Computed values

Compound	Symmetry	System	Method	Result
Hg2Cd2S3Te	P4mm	-	HLE17	average DOS within approximately ±0.2 eV of the Fermi level 0.139 states/eV per atom
SiSn	No. 82	-	GFN1-xTB (tight binding)	modulus of rigidity (Hill average) 25.19 GPa; E_Hill 67.05 GPa; C11 89.78 GPa; C12 42.76 GPa; C13 59.35 GPa; C33 101.5 GPa
Ir2AgZn5	I4/mmm	+1% uniaxial strain along [100]	PBEsol	average DOS within approximately ±0.2 eV of the Fermi level 0.397 states/eV per atom; energy difference ΔE with respect to the unstrained lattice 0.814 meV per atom; σ_uniaxial (tensile > 0) 1.725 GPa
Ni8CuRhAl10	No. 139	+3% (001) biaxial strain	PET-OMat-S (machine-learned potential)	mean atomic volume 12.6 Å³ per atom
HfPt2Se5Te	No. 8	-	r2SCANh	calculated bandgap energy 1.08 eV
BaMg2LaFe	No. 123	+2% (001) biaxial strain	TM	average DOS within approximately ±0.2 eV of the Fermi level 0.917 states/eV per atom; energy difference ΔE with respect to the unstrained lattice 4.746 meV per atom; mean in-plane stress (negative in compression) 1.321 GPa
2H-cuprous aluminate	No. 194	[11-20] axis strained uniaxially by +2.4%	r2SCAN+D3(BJ)	m_e* 0.71 mₑ
Fr4CuBr3	Cmmm	-	SCAN0	calculated E_g^dir 3.729 eV; median optical excitation energy 9.375 eV
Ti2Ni4ZnAl	No. 164	-3.6% strain along the [1-100] axis, no transverse cell relaxation	optB86b-vdW	average DOS within approximately ±0.2 eV of the Fermi level 0.767 states/eV per atom
CdZnSSe	No. 186	-	WC	E_f -0.64 eV per atom
HfNbS4	No. 164	same cell size and shape as HfNbSe4	HSE03	average DOS within approximately ±0.4 eV of the Fermi level 0.344 states/eV per atom
W2MoCo3	Pmm2	at 3 GPa	HSE06	mean atomic volume 12.7 Å³ per atom